According to r2SCAN, CoFe₂MgC [P4/mmm, tetragonal] has a density of 5.93 g/cm³.